DFT results

| compound | case | theory | remark | average length of the stretching bonds [Å] |
|---|---|---|---|---|
| amorphous SiO2 with 4.1 OH per nm² | band of the antisymmetric Si-C stretch of CH3 bonded to Si (mixed with the rock of CH3 bonded to Si; skeletal bend at Si bonded to two C, N and O; one mode per cell) at the reacting site after the step O-H* + SiMe3(NMe2) → O-SiMe2(NMe2)* + CH4, 1.5 nm² cell | r2SCAN+rVV10 | one small patch, and a learned potential made the glass; the product may have lower forms | 1.850 |